Simulation summary

Compound	System	Theory	Remark	Emission bandwidth at 300 K for electron capture by a center of charge +1 [eV]
alpha-Si3N4	Pd interstitial defect	HSE06	a lower state may be missing; this method missed its lab check on levels	0.62